First-principles data

Mg₆ZnBeS₈ [Amm2]
functional: PET-OMat-S+D3(BJ) (machine-learned potential)
bulk modulus: 65 GPa